First-principles data

ordered RbI₀.₅Br₀.₃₇₅Cl₀.₁₂₅ in R3̄m by HSE06 -> calculated band gap 4.86 eV
CuIrRh₂Y₄ in P4/mmm by r2SCAN -> mean Bader charge (Y) 1.61 e, mean Bader charge (Rh) -1.67 e, mean Bader charge (Ir) -1.98 e, mean Bader charge (Cu) -1.14 e